{"formula": "a CuInP2S6-type monolayer of CuGaP2Se6", "case": "relaxed from a polar start, dipole pointing up", "xc": "r2SCAN+rVV10", "remark": "not checked against measurements; another form is lower than the polar one", "thickness between the outermost atomic planes [angstrom]": 3.40, "2D electric polarization along the upward surface normal [pC/m]": 3.2, "electrostatic potential offset of the upper vacuum from the lower vacuum [V]": 0.361}